Calculations on C₁₄H₂₀CuF₁₂N₂O₂ (space group #13) with rVV10 (remark: without LO-TO splitting) yield a highest phonon wavenumber at q = 0 (without LO–TO splitting) of 3351 cm^-1.
Calculations on VMo5N3 (space group P3m1) with PET-OMAD-S (machine-learned potential) (remark: without LO-TO splitting) yield a highest phonon wavenumber at q = 0 (without LO–TO splitting) of 670 cm^-1.
With Stillinger-Weber (force field), we obtain for Hg1 S7 Se1 Zn7 (space group #156) (remark: without LO-TO splitting) a highest phonon wavenumber at q = 0 (without LO–TO splitting) of 467 cm^-1.
With PET-OMat-S+D3(BJ) (machine-learned potential), we obtain for C₂H₄O₂SSe (space group #7) (at 4.5 GPa) (remark: without LO-TO splitting) a highest phonon wavenumber at q = 0 (without LO–TO splitting) of 3169 cm^-1.